Simulation summary

r²SCAN predicts that CaAl2Si2O8 [P-3] has a computed band gap of 5.68 eV.
GGA-PBEsol predicts that Ga2Se2Te [I41md, no. 109] (+1% [001] uniaxial strain, lateral dimensions fixed) (remark: without LO-TO splitting) has a top optical phonon of 282 cm-1.
HSE predicts that the sodium lithium rhodium hydride Na2LiRhH6 [P-3m1, no. 164] ((0001) plane strained biaxially by +1.6%, remaining dimensions unchanged) has a mean distance to the nearest neighbour of 1.837 Å, a shortest distance from Na to its first shell of neighbours of 2.383 Å and a longest distance from Na to its first shell of neighbours of 2.670 Å.
DFT-LDA gives CaInAlCl6 [P312] a bulk modulus of 23 GPa.